First-principles data

DFT-r2SCAN gives tetragonal Ce2VZnAs2O2 (P-4m2) an energy of formation of -2.0 eV/atom.